Q: What does B3LYP-D4/C-PCM with no outer waters give for aqueous [Co(C6H4O2)(H2O)4] (octahedral, quartet, ligand bound by 2 phenolic O; ligand, in any protonation state: catecholate)?
A: The shortest bond length from Co to the ligand's phenolic O is 2.014 Å, the longest bond length from Co to the ligand's phenolic O is 2.022 Å, the shortest cobalt–water bond length is 2.172 Å and the longest Co–O(aqua) distance is 2.248 Å.

Q: What does HSE06 (partly with r2SCAN force constants) + T-matrix and Boltzmann transport give for zinc at the beryllium position in alpha-beryllium oxide (neutral charge state, defect density 1×10²⁰ cm⁻³) (remark: the same calculation in r2SCAN missed its lab check)?
A: The average inverse relaxation time for phonon-defect scattering at 3 THz is 6.4 ns⁻¹, the average inverse relaxation time for phonon-defect scattering at 4 THz is 86 ns⁻¹, the average inverse relaxation time for phonon-defect scattering at 6 THz is 160 ns⁻¹, the average inverse relaxation time for phonon-defect scattering at 8 THz is 67 ns⁻¹, the average inverse relaxation time for phonon-defect scattering at 12 THz is 76 ns⁻¹ and the average inverse relaxation time for phonon-defect scattering at 16 THz is 91 ns⁻¹.

Q: What does scalar-relativistic r2SCAN give for an isolated pair of neutral Na and Ru atoms (lowest electronic state found)?
A: The energy of the next electron configuration found above the lowest at 0.2 Å separation is 0.60 eV, the energy of the next electron configuration found above the lowest at 0.5 Å separation is 0.96 eV, the energy of the next electron configuration found above the lowest at 0.6 Å separation is 0.01 eV, the energy of the next electron configuration found above the lowest at 0.7 Å separation is 0.75 eV, the energy of the next electron configuration found above the lowest at 0.8 Å separation is 0.52 eV and the energy of the next electron configuration found above the lowest at 0.9 Å separation is 0.71 eV.

Q: What does B2GP-PLYP-D3(BJ)//ωB97X-D3(BJ) give for dissociative electron attachment to gas-phase GeCl$_3$(O$_2$CH) producing GeCl$_3$⁻ and O$_2$CH (remark: not checked against measurements)?
A: The thermodynamic threshold (T = 0 K) is 0.19 eV.

Task: estimate the r2SCAN-D4//ωB97X-D3(BJ) result for the gas-phase addition reaction of WO$_2$Cl$_2$ with CH$_4$ giving W(CH$_3$O)(OH)Cl$_2$ (remark: not checked against measurements; strong spin-orbit coupling is left out).
Answer: activation enthalpy at 298 K relative to the separated reactants on the singlet surface 365.8 kJ mol⁻¹

Q: What does scalar-relativistic ωB97M-V give for an isolated pair of neutral Se and Rb atoms (lowest electronic state found, head-on collision, by centre-of-mass energy) (remark: not checked against measurements)?
A: The turning-point distance for a collision energy of 1000 eV is 0.619 Å and the turning-point distance for a collision energy of 3000 eV is 0.4345 Å.

Q: What does r²SCAN give for $\mathrm{V_{W}}$ migration in tungsten (space group Im-3m) (matrix self-diffusion)?
A: The Q with thermal equilibrium vacancies is 5.51 eV.

Task: estimate the HSE result for sulfur at the oxygen position in bixbyite indium oxide (space group Ia-3) (total magnetic moment 0 μB for q = +2 and 1 μB for q = +1) (remark: one charge is never the lowest (negative U); from an extrapolated curve; such values missed their lab check).
Answer: E(q = +1, R$_{eq}$ of q = +2) − E(q = +1, R$_{eq}$ of q = +1) 1.98 eV and Huang–Rhys factor in charge state +1, starting from the geometry of charge state +2 78

Q: What does ωB97M-V//r2SCAN+rVV10 give for the reaction O-H* + Ru(tmm)(CO)3 → O-Ru(CO)3(tmm·H)* (Ru(tmm)(CO)3 = tricarbonyl(trimethylenemethane)ruthenium) at a full inhibitor layer of CF3COOH (bound by CF3COOH + OH* → C2O2F3* + H2O; 3.4 per nm²), less one molecule per cell, on amorphous SiO2 with 4.1 OH per nm² (1.45 nm² cell) (remark: not checked against measurements; from a constrained structure, not a true saddle; one patch of a glass that a learned potential made; the slab has a lower form)?
A: The E$_{TS}$ − E(separated reactants) is 0.73 eV, the transition-state energy relative to the adsorbed state is 1.40 eV and the E$_{TS}$(inhibited) − E$_{TS}$(uninhibited), each at its best site is 0.60 eV.

Task: estimate the r²SCAN result for Ru-doped Cu Σ5 (210)[001] symmetric tilt grain boundary (fcc) (Cu-site substitution at the loosest site, GB area per solute 0.86 nm²) (remark: this method missed its lab check).
Answer: segregation energy from substitutional solution in bulk copper (negative when the solute is bound) -0.08 eV

Q: What does r²SCAN give for an O atom (bonded to 2 Ga and 2 Zn; 3.95 Å from the defect) at interstitial H (charge -1; as a hydroxyl; nearest metals Ga at 2.5 Å, Zn at 2.6 Å, Zn at 2.6 Å, In at 2.6 Å and Zn at 2.7 Å) in In-Ga-Zn oxide (amorphous, 1:1:4 metal atomic ratio) (remark: such values missed their lab check; a learned potential made the glass; it may ionize in a larger cell; metals trap two of the electrons, and in HSE06 such forms are almost never as stable as charge +1)?
A: The ¹⁷O quadrupole coupling C_Q (eQV_zz/h) is 2.85 MHz and the EFG tensor asymmetry is 0.89.

Q: What does RPBE//rev-vdW-DF2 give for an adlayer of atomic N on Si-terminated hexagonal MoSi2(10-11) (1.07 nm² cell) (remark: not checked against measurements; the surface itself rearranges)?
A: The adsorbate formation energy averaged over the layer, 14.1 nm⁻², with the chemical potential set by N$_2$(g) is -0.51 eV.

Task: estimate the HISS result for a single F-for-O substitution in an amorphous oxide with cation composition In:Ga:Zn = 2:3:1 (O site coordinated by one Ga (1.91 Å), two Zn (1.95, 1.98 Å) and one In (2.20 Å) in the pristine host) (remark: a learned potential made the glass; not checked against measurements; one site in one model; a lower form of another sort isn't counted).
Answer: ΔE for filling V_O with ½F$_2$ (q = 0 → +1, E$_F$ = E$_{CBM}$, negative if favorable) -3.03 eV and ΔE for filling V_O with ½F$_2$ (q = +2 → +1, E$_F$ = E$_{CBM}$, negative if favorable) -5.17 eV

Q: What does LAK on r2SCAN geometries give for an O atom (bonded to 2 In and 1 Zn; 3.09 Å from the defect) at interstitial H (charge +1; as a hydroxyl; nearest metals In at 2.4 Å, In at 2.7 Å, In at 2.8 Å, In at 2.9 Å and In at 3.3 Å) in amorphous In-Zn-O with In:Zn = 2:1 (remark: such values missed their lab check; a learned potential made the glass)?
A: The ¹⁷O quadrupole coupling C_Q (eQV_zz/h) is 4.88 MHz.

Task: estimate the RPBE result for Si substituting for Ru at the coincidence interface of RuAl(110) with N-terminated TiN(111) (one solute atom per 1.64 nm², matched at 13:21 surface cells, rotated by 11.3°, TiN strained by 1.7% and -1.2%) (remark: the same calculation in r2SCAN missed its lab check; an idealized interface, with no sites tried inside the TiN).
Answer: Rice-Wang change in work of separation per solute atom, solute on the RuAl fracture surface (negative if embrittling) -0.12 eV

Q: What does r2SCAN-D4/SMD//B3LYP-D4 give for the cleavage of the Si-O bond in Si(SiH$_3$)$_3$-OH (Si cluster model) by aqueous HF (microsolvated by 3 extra waters, 1 mol/L etchant, associative route) (remark: this method missed its lab check; in ωB97M-V/SMD it lies below a neighboring minimum, so is no barrier from that side)?
A: The ΔG$_{TS2}$ (Si-O breaking + 2 H transfers, T = 25 °C, relative to the free reactants) is 56.6 kJ mol⁻¹.

Q: What does rev-vdW-DF2 with spin-orbit coupling give for a 5-layer stack of WS2 in AbA BaB AcA BaB AbA stacking (sites lettered from the bottom, anions in capitals) (remark: not checked against measurements)?
A: The absolute Γ-point VBM position (referenced to the vacuum above) is -5.329 eV, the share of the VBM partial charge density in layer 1 from the bottom is 4 %, the share of the VBM partial charge density in layer 2 from the bottom is 24 %, the share of the VBM partial charge density in layer 3 from the bottom is 43 %, the share of the VBM partial charge density in layer 4 from the bottom is 24 % and the share of the VBM partial charge density in layer 5 from the bottom is 4 %.

Task: estimate the LC-ωPBE-D3(BJ)/SMD//B3LYP-D4 result for the aqueous Ge–Si oxidation reaction between HOCl and the Ge(SiH$_3$)(OH)$_2$–SiH$_3$ molecular cluster model of SiGe (with 3 more explicit water molecules and 1 mol dm⁻³ etchant, oxidation in more than one step, not the most favourable route found) (remark: this method missed its lab check; ωB97M-V's barriers for Ge and SiGe are far above those from measured etch rates).
Answer: free energy of activation ΔG$_{act}$ (25 °C, max. rise from reactants or any prior minimum) 82.7 kJ mol⁻¹

Task: estimate the HSE06 on r2SCAN+rVV10 geometries result for the P21/c monoclinic phase of Hf$_{0.5}$Zr$_{0.5}$O$_2$ with Sb dopants at 6.25% of cation sites and charge-neutralizing O vacancies at 1.56% of sites (fully relaxed, single Hf$_{15}$Zr$_{15}$Sb$_2$O$_{63}$ SQS) (remark: not checked against measurements).
Answer: energy relative to the polar orthorhombic Pca2_1 phase -48.5 meV per formula unit

Task: estimate the optB88-vdW//rev-vdW-DF2 result for CH$_3$CH(CH$_3$)CH(CH$_3$)CH$_3$ adsorbed on the Al-terminated RuAl(100) surface (remark: the same calculation in rev-vdW-DF2 missed its lab check on binding energies).
Answer: G$_{ads}$ (harmonic), 10 Pa, 200 °C 0.54 eV, G$_{ads}$ (harmonic), 10 Pa, 300 °C 0.77 eV and G$_{ads}$ (harmonic), 10 Pa, 400 °C 1.00 eV

Q: What does optB88-vdW//r2SCAN+rVV10 give for the reaction O-H* + HfCp2Me2 → O-Hf(C5H5)2Me* + CH4 (HfCp2Me2 = bis(cyclopentadienyl)dimethylhafnium) at a full inhibitor layer of trimethoxy(propyl)silane (bound by Si(nPr)(OMe)3 + H* → SiC5H13O2* + CH4O; 2.5 per nm²) on a-HfO$_2$ with a surface OH coverage of 6.7 per nm² (in-plane cell area 1.19 nm²) (remark: not checked against measurements; from a constrained structure, not a true saddle; one patch of a glass that a learned potential made)?
A: The E$_{TS}$ − E(separated reactants) is 3.04 eV, the transition-state energy relative to the adsorbed state is 3.93 eV and the E$_{TS}$(inhibited) − E$_{TS}$(uninhibited), each at its best site is 3.50 eV.

Q: What does B2GP-PLYP-D3(BJ)//ωB97X-D3(BJ) give for the gas-phase ion-pair formation e⁻ + SiEtF3 → SiF3⁻ + C2H5⁺ + e⁻ (remark: not checked against measurements)?
A: The thermodynamic threshold (T = 0 K) is 9.87 eV.

Q: What does scalar-relativistic PBE0 give for a neutral Tl atom interacting with a neutral Pb atom in vacuum (lowest state found, impact parameter b = 0, vs. E$_{cm}$) (remark: not checked against measurements)?
A: The turning-point distance for a collision energy of 300 eV is 1.081 Å, the turning-point distance for a collision energy of 1000 eV is 0.819 Å and the turning-point distance for a collision energy of 3000 eV is 0.611 Å.

Q: What does PBEsol on HSE06 geometries give for the model's 24 Hf atoms bonded to seven O in the orthorhombic Hf0.5Zr0.5O2 in a stack of o-Hf$_{0.5}$Zr$_{0.5}$O$_2$(100) on a-Al$_2$O$_3$ (remark: atoms' shifts narrowly missed their lab check; one small model of the interface; the alloy is an ordered stand-in; the frozen core made Hf's shifts 21% too large in test molecules)?
A: The mean initial-state Hf 4f binding-energy shift (relative to the mean line inside the orthorhombic Hf0.5Zr0.5O2) is -0.03 eV, the lowest initial-state Hf 4f binding-energy shift (relative to the mean line inside the orthorhombic Hf0.5Zr0.5O2) is -0.60 eV and the highest initial-state Hf 4f binding-energy shift (relative to the mean line inside the orthorhombic Hf0.5Zr0.5O2) is 0.49 eV.

Task: estimate the r²SCAN result for Al on Ga's site next to interstitial H in InGaZnO4 (space group P2/m) (Ga and Zn ordered in rows, charge +1, C1 but nearly Cs symmetry, local vibrational mode: the 4th highest of 4, a bend or wag of H across its bond to O) (remark: may lie within the host's longitudinal optical band).
Answer: wave number within the harmonic approximation 707 cm⁻¹

Q: What does r2SCAN+rVV10//rev-vdW-DF2 give for AlF$_2$I* -> AlFI* + F* on γ-TiAl(110) with Al termination (remark: the same calculation in rev-vdW-DF2 missed its lab check; the slab's lower magnetic state isn't used)?
A: The transition-state energy relative to the adsorbed reactant is 0.77 eV and the apparent activation barrier, referenced to the gas-phase reactant is -1.77 eV.

Q: What does r2SCAN+rVV10 give for a freestanding (111)-oriented ZrO$_2$ thin film 5 cation layers thick, cut from the ferroelectric orthorhombic Pca2_1 phase (P ∥ c, 1 HF(ads) per face, 46 Å² cell) (remark: not checked against measurements; it may have no barrier to the lower form; only metastable)?
A: The polar displacement at the film centre normalised to bulk, projected on the bulk polarisation direction is 74 %, the magnitude of the in-plane relative cation–anion displacement in the middle of the slab is 0.213 Å and the mid-film polar displacement δ$_z$ (cations relative to anions, z toward the positive face) is 0.070 Å.

Q: What does TASK on r2SCAN geometries give for ZnO (space group P63mc) doped with 2.6×10²¹ cm⁻³ Sn (6.25% of the Zn sublattice) (regularly spaced neutral dopants, constrained to the pristine r2SCAN cell, no SO coupling) (remark: not checked against measurements; the conduction band edge is ill-defined)?
A: The change in energy on doping of the lowest level arising from the conduction band edge splitting is -1.375 eV, the spectral weight of the lowest sublevel of the split CBM is 55 %, the doping-induced energy shift of the second level from the bottom of the split CB edge manifold is 1.157 eV and the fraction of conduction-band-edge spectral weight in the second lowest of the split levels is 40 %.

Task: estimate the rev-vdW-DF2 result for the reaction H2* → 2 H* on Al/Sc-terminated Al3Sc(111) precovered with 13.8 N per nm² (slab cell with a surface area of 1.16 nm²) (remark: the surface itself rearranges; counts from the reactant's rearranged layer; the layer is metastable).
Answer: H···H distance in the TS, breaking bond 1.06 Å, abs(ν$_{imag}$) at the TS, rigid slab 937 cm⁻¹ and ZPE(TS) − ZPE(reactant state) 0.01 eV

Task: estimate the ωB97M-V/SMD//B3LYP-D4 with 12 explicit outer waters result for C$_3$H$_8$NO$_3$⁺ in aqueous solution (singlet, protonated at alcohol O, amine N and carboxyl O; ligand, in any protonation state: L-serinate).
Answer: average summed intrinsic atomic orbital charge of the outer-sphere waters 0.29 e

Task: estimate the r2SCAN+rVV10 result for a freestanding (101)-oriented tetragonal Hf$_{0.5}$Zr$_{0.5}$O$_2$ (P42/nmc) thin film with a thickness of 3 cation layers (indices based on a 3.6 × 3.6 × 5.2 Å unit cell, alternating Hf/Zr layers, 4 substitution(s) of 2 F for one O per 45 Å² on each side) (remark: not checked against measurements; the film left that phase as it relaxed, and what it became depends on the search; the phase may yet survive in DFT).
Answer: mean bond length of F bound to 1 cation (at the face with the higher vacuum level) 1.89 Å, mean Bader charge of F bound to 1 cation (at the face with the higher vacuum level) -0.65 e, average bond length of 2-fold coordinated F at the surface with the higher vacuum level 2.16 Å, ⟨q$_{Bader}$⟩ of F bound to 2 cations at the higher-E$_{vac}$ surface -0.73 e, average bond length of 3-fold coordinated F at the surface with the higher vacuum level 2.22 Å and ⟨q$_{Bader}$⟩ of F bound to 3 cations at the higher-E$_{vac}$ surface -0.78 e

Q: What does GGA-PBEsol give for polar Pca2₁ ZrO$_2$ with cation-site fractions of 3.12% Al and 3.12% Ta (stress-free, one SQS (Zr$_{30}$AlTaO$_{64}$), homogeneous switching, polar layers become spacers and spacers become polar) (remark: not checked against measurements; another path to the same state is lower)?
A: The ferroelectric switching energy barrier is 81.4 meV per formula unit.